DFT results

| compound | symmetry | method | result |
|---|---|---|---|
| wolframite-type GaTaO4 | P2/c | r²SCAN | density 8.22 g cm⁻³; atomisation energy per atom 6.38 eV atom⁻¹ |
| Co2Li3O6 | Fdd2, No. 43 | r2SCAN+U | density 4.09 g cm⁻³; signed distance to the hull of all other phases (positive above) 137 meV per atom |
| TiLi2Te3 | C2/m, No. 12 | r2SCAN+rVV10 | density 5.09 g cm⁻³; signed distance to the hull of all other phases (positive above) 60 meV per atom; atomisation energy per atom 3.56 eV atom⁻¹ |
| Fe2As | P4/nmm | r²SCAN | density 7.39 g cm⁻³; atomisation energy per atom 4.10 eV atom⁻¹; N(E_F) 0.43 per eV per atom |